Calculated properties

Formula & System & Functional & Remark & Total magnetic moment per cell [Bohr magnetons] & Highest spin magnetic moment among all atomic sites [Bohr magnetons] \\
\hline
β-HgS & neutral S$_{\mathrm{i}}$, 32 atoms/cell & LDA & doubtful & 0.243 & 0.076 \\